Simulation summary

[r²SCAN] BeGa2O4 (R-3): magnetic moment = 0.00 μB per atom